First-principles data

crystal	space group	case	functional	remark	result	experimental value
V3Al	Cmmm	(010) surface, 4.2 Å film	DFT (r2SCAN)	-	calculated band gap 0.00 eV	bulk V3Al (A15, Pm-3n): band gap = 0 eV (a metal, no gap)
Ge2Bi3SbTe8	Cm, monoclinic	-	SCAN+rVV10	-	calculated band gap 0.33 eV	-
IrNi5Zn6	Cmmm	(010) surface, 6.1 Å film	hybrid DFT (HSE06)	doubtful: it includes the strain energy of another functional's geometry	surface formation energy 1.67 J/m²	-
Nb3Ir4Zn	P4/mmm, tetragonal	-	SOGGA	-	density of electronic states g(E) within roughly 0.2 eV on either side of the Fermi level 0.811 states/eV per atom	-
In3GaN2As2	Cm	-	DFT (r2SCAN)	-	V/N 19.8 A^3/atom	-
CoSBr	C2/m, monoclinic	nanosheet, 1 layer	DFT-LDA	-	VBM depth below vacuum 5.75 eV	-
ordered Sn0.5Ge0.5SSe	C2/m, monoclinic	-	r2SCAN+D3(BJ)	-	V/N 23.3 A^3/atom	-
Pb4SnSeTe4	R-3m, rhombohedral	Ge-on-Sn substitution, 1 in 4	hybrid DFT (HSE06)	-	substitution energy E_sub 0.64 eV	-